Calculated properties

| compound | space group | theory | net moment [μB per atom] |
|---|---|---|---|
| Zr₆SiSb₂ | #189 | DFT (r2SCAN) | 0.0 |
| Os₂CoRe | #63 | DFT (r2SCAN) | 0.0 |
| FeCoLa₂Sr₂O₈ | #38 | hybrid DFT (HSE06) | 0.0 |
| Al₇In₅O₁₈ | #8 | hybrid DFT (HSE06) | 0.0 |